Simulation summary

With HSE06 hybrid DFT, we obtain for a neutral S self-interstitial in Pb$_4$SnS$_5$ (C2/m, monoclinic) (30-atom cell, from the pure elements) (remark: doubtful: it includes the strain energy of another functional's geometry) an E$_{form}$ of 1.44 eV.

Calculations on neutral antisite As on the Ga sublattice (next to 1 As and 3 P) in In$_5$Ga$_2$P$_6$As (R3m, rhombohedral) (42-atom cell) with DFT-LDA yield a calculated energy gap between occupied and unoccupied states of 0.031 eV.

With GGA-PBEsol, we obtain for RhIn$_2$ (Fm-3m, cubic) a mean density of states in a window of roughly ±0.2 eV centred on E$_F$ of 0.514 states/eV per atom and a Fermi-surface average of v$_F$ of 8.493 10⁵ m/s.

With SevenNet-0 (machine-learned potential), we obtain for Ti$_6$Ru$_4$CuRh (I4/mmm, tetragonal) an isotropic aggregate V$_S$ of 2.135 km s⁻¹ and a θ$_D$ from the mean sound velocity of 293.7 K.

Calculations on neutral antisite Sc on the Sn sublattice (site 2 of 2) in ScCoSn$_4$ (Fmmm, orthorhombic) (24-atom cell) with vdW-DF2 yield a mean density of states in a window of roughly ±0.4 eV centred on E$_F$ of 0.579 states/eV per atom.

With MACE-MPA-0 (machine-learned potential), we obtain for a neutral Te monovacancy (site 2 of 3) in ordered Cd$_{0.25}$Zn$_{0.75}$S$_{0.25}$Te$_{0.75}$ (Pm, monoclinic) (32-atom cell, from the pure elements) an E$_{form}$ of 3.17 eV.

Calculations on Pd6Ag2B (Fm-3m) with PET-OMat-S (machine-learned potential) yield a minimum optical phonon frequency ω$_{min}$ at the Γ point (imaginary modes negative) of 78.29 cm⁻¹.

With AM05, we obtain for a Hf substitutional on Nb in tetragonal potassium niobate (1 in 6) (remark: doubtful: the moment doesn't fit the electron count, so bands are partly filled on this k-mesh) a total magnetization of the cell of 0.525 μB and a maximum site-projected spin moment of 0.043 μB.